First-principles data

## Al2PAs(11-20) slab [R3m], 17.8 Å thick layer
revPBE results
ionization energy: 5.39 eV

## cobalt metavanadate [C2/m], point defect F_i^{×}, 27-atom supercell
GGA-PBEsol results
highest spin moment of any atom: 2.494 Bohr magnetons

## AuBi2 [Fm-3m]
GGA-PBEsol results
average electron speed at the Fermi level: 12.65 10⁵ m/s

## Ga3AlSb4 [Pmm2], point defect Te_Sb (next to 2 Al and 2 Ga), substituted fraction x = 1/16
SCAN results
remark: doubtful: it includes the strain energy of another functional's geometry
substitution energy E_sub: 0.40 eV

## ditantalum silicide(101) slab [I4/mcm], 5.9 Å thick layer
GGA-PBE results
mean nearest-neighbor separation: 2.575 angstrom
height difference between the highest and lowest nuclei in the film: 4.229 angstrom
minimum atomic pair distance r_min: 2.514 angstrom

## silver, film with its surfaces parallel to the (001) planes, around 10 angstroms thick, outermost silver swapped out for iron
GGA-PBE results
mean nearest-neighbor separation: 2.780 angstrom
thickness between the outermost atoms: 7.754 angstrom
shortest interatomic distance between a substituted site and the remainder of the film: 2.743 angstrom

## TiSnO4 [Cmmm]
GGA-PBEsol results
calculated energy band gap: 1.45 eV

## titanium dioxide(B)
GGA-PBEsol results
remark: doubtful: it includes the strain energy of another functional's geometry
E_f: -3.14 eV per atom
lab value: TiO2 (rutile, P42/mnm): formation enthalpy -225.7 kcal/mol, or -3.262 eV/atom

## Ga2TeSe [P3m1], freestanding sheet, 2-layer slab
PBE+D3(BJ) results
energy of cleavage: 0.32 J m-2

## KCuS2 [Cmcm]
PBEsol+D3(BJ) results
remark: doubtful
orientationally averaged effective hole mass (harmonic average): 1.578 m₀

## CdHgSe2 [P3m1]
HSE06 hybrid DFT results
calculated minimum direct energy gap: 0.622 eV

## TaNbS2Se2 [P-6m2], point defect Sb_Nb, substituted fraction x = 1/4
PBE+D3(BJ) results
D(E) averaged from about 0.4 eV below to about 0.4 eV above E_F: 0.534 states/eV per atom

## rock-salt CsBr [Fm-3m], (001) surface, 3.6 Å film
HSE06 hybrid DFT results
E_vac − E_CBM: 1.17 eV

## CdZnSSe [R3m], point defect V_Cd^{×}, 28-atom supercell
GGA-PBEsol results
average outward movement of the atoms coordinating the defect site: -0.195 angstrom
largest displacement magnitude among host-lattice atoms: 0.224 angstrom

## In2Ga2AlAs5 [Imm2]
GGA-PBEsol results
arithmetic mean of the Voigt and Reuss shear moduli: 34.29 GPa
Young's modulus E in the Hill approximation: 87.23 GPa

## Cs2FI [P4/mbm], Se substituting for I, 1 in 8
GGA-PBEsol results
substitution energy E_sub: 2.37 eV

## Ta2PdSe6 [C2/m], point defect V_Se^{×} (site 3 of 3), 27-atom supercell
rev-vdW-DF2 results
D(E) averaged from about 0.4 eV below to about 0.4 eV above E_F: 0.327 states/eV per atom

## HfSnSe4, freestanding sheet
HSE06 hybrid DFT results
remark: doubtful: the step to a band edge, which was taken from another method's bands, may not hold here
calculated energy band gap: 0.00 eV

## PbSnS2 [Amm2], point defect Sn_S^{×} (5-fold site), 24 atoms per supercell, pure elements as reference
PET-MAD-S 1.6 (machine-learned potential) results
remark: doubtful: it includes the strain energy of another functional's geometry
formation energy E_f: 2.74 eV

## InSe, Pb substituting for In in a sheet, 1 in 18
HSE06 hybrid DFT results
highest spin moment of any atom: 0.158 Bohr magnetons

## Fe2Co2PdPtMn2 [R3m]
r²SCAN+rVV10 results
net spin moment: 2.22 μ_B/atom

## Th2Al5Pt [Amm2]
MACE-MPA-0 (machine-learned potential) results
Debye characteristic temperature from elastic data: 257.2 K

## ScGa2AlN4 [P-42m], point defect C_N, 12.5% C doping
GGA-PBEsol results
a-axis length: 4.601 angstrom
cell length c: 4.541 angstrom
mean dopant–neighbour distance over the 4 closest atoms: 2.020 angstrom
relative change in mean atomic volume: 1.501 %

## Y3NbO7 [Cmcm]
PBEsol0 results
calculated energy band gap: 5.02 eV